Calculated properties

Task: estimate the B3LYP-D4/C-PCM result for the first transition state in the aqueous cleavage of the Si-O bond of Si(OH)3-OH by water (2 further explicit waters, in pure water, associative path; at this point: Si-O forms and 2 H transfers).
Answer: Si–O(leaving group) distance 1.723 Å, imaginary frequency magnitude 436 cm⁻¹, Si···O distance for the bond being formed 1.790 Å and angle of the bond being formed to the leaving-group bond 90 degrees

Task: estimate the HSE06 ΔSCF on r2SCAN geometries result for the (Nb(Hf)–O(i)) defect complex in monoclinic hafnia (charge -1, atom: Nb with 8 O at 1.94 to 2.44 Å, part of the defect) (remark: such values missed their lab check, which had only other elements).
Answer: Nb 3d XPS chemical shift vs. Nb on the Hf site (q = +1) -0.87 eV

Task: estimate the HSE06 on r2SCAN+rVV10 geometries result for vacancy-compensated Gd-doped Pca2₁ HfO2, Gd on 12.5% of cation sites and vacancies on 3.12% of O sites ((001) film, 0% biaxial strain, Hf28Gd4O62 SQS cell, homogeneous polarization switching with polar and spacer layers interchanged) (remark: 4f levels left out).
Answer: theoretical energy gap (at the transition state) 5.5 eV

Q: What does PBEsol on HSE06 geometries give for B on Si's site next to Ge on Si's site in β-Si3N4 (P63/m) (charge 0, spin 1/2, about Cs symmetry, nucleus: Si with 4 N at 1.70 to 1.81 Å, 1.81 Å from the atom with the most spin)?
A: The Voronoi atomic spin population ρ is 0.003 electrons.